Computed values

Formula, Space group, Functional, Remark, Result
Zn3MgCd2S2Se4, #1, r²SCAN+D4, -, hole effective mass m_h* harmonically averaged over directions 0.351 mₑ; mixing energy relative to CdZn2SSe2 and CdMg2SSe2 in the Imm2 structure 5.132 meV per atom
Rb2KF3, #139, r²SCAN, doubtful, hole effective mass m_h* harmonically averaged over directions 5.665 mₑ
InNaS2, #156, GGA-PBEsol, doubtful, hole effective mass m_h* harmonically averaged over directions 0.697 mₑ
antimony selenoiodide, #186, LDA, -, hole effective mass m_h* harmonically averaged over directions 0.655 mₑ
ZrKSbO5, #15, r²SCAN+D3(BJ)-ATM, doubtful, hole effective mass m_h* harmonically averaged over directions 0.756 mₑ
ZrGeS2Se2, P-3m1, TASK, -, hole effective mass m_h* harmonically averaged over directions 0.526 mₑ
Ba2Sn3O8, C2/m, PBEsol+D3, -, hole effective mass m_h* harmonically averaged over directions 2.128 mₑ
RuLiBr4, #82, SCAN+rVV10, doubtful, hole effective mass m_h* harmonically averaged over directions 2.792 mₑ